1. double perovskite LiSr2OsO6: HSE06 hybrid DFT calculated least direct gap 0.29 eV
2. Mg2Hf3N in No. 160: r2SCAN meta-GGA density 8.68 g/cm³, energy above competing phases 89 meV/atom, cohesive energy 5.16 eV/atom, states at Fermi level 0.74 per eV per atom
3. Li2FeO3 in No. 12: r²SCAN+U calculated band gap 0.58 eV
4. (1 -1 0)-oriented NaCa3Mn4HSi8O23 surface in No. 1: r²SCAN+U surface energy 0.83 J/m2
5. ZrBeSi in No. 194: r2SCAN meta-GGA bulk modulus 145 GPa
6. SiAs2O5 in No. 36: HSE06 hybrid DFT calculated band gap 5.63 eV
7. YBiO3 in No. 62: r2SCAN meta-GGA mean surface energy of the equilibrium shape 0.92 J/m², share of the equilibrium shape on its main form of face 22 %, flatness of the equilibrium shape 1.05, elongation of the equilibrium shape 1.02, sphericity of the equilibrium shape 0.94, formation energy of a 5 nm particle -2.435 eV per atom
8. PaMnGe in Pnma, elements: metals: r2SCAN meta-GGA energy of the cheapest swap of two unlike atoms 1.82 eV
9. (0 1 0)-oriented Lu3Y3NiCuGe4 surface in No. 13: RPBE (remark: on (010), next to Cu, Ge, Lu and Y) energy of N2's fragments side by side in RPBE -1.52 eV
10. InAlO3 in No. 12: HISS calculated band gap by HISS 5.42 eV, calculated excess of the least direct gap over the band gap by HISS 0.12 eV
11. 4H-SiC in No. 186: HSE06 hybrid DFT calculated least direct gap 4.38 eV, density 3.24 g/cm³, energy above competing phases -276 meV/atom; vs experiment: density = 3.21 g/cm³ (mixed 4H and 6H, ceramic, sintered with 1.5 wt% C added, about 0.6 wt% O in powder); SiC (3C, F-43m): smallest direct gap = 6.0 eV (298 K)
12. FeRhSi2 in No. 4: r2SCAN meta-GGA shear modulus 100 GPa, Young's modulus 256 GPa
13. VMoO5 in No. 62: HSE06 hybrid DFT calculated band gap 1.48 eV; vs experiment: VMoO5 (P4/n): optical gap = 0.9 eV (direct allowed extrapolation, lower of two edges, photoacoustic spectroscopy)
14. Pb2ThO4 in No. 129: r²SCAN+U volume 18.4 Å³/atom
15. Ba3Ta4O12 in No. 123: r2SCAN meta-GGA volume 13.9 Å³/atom
16. Na2Si25C24H15I in No. 1: HSEsol formation energy -0.27 eV/atom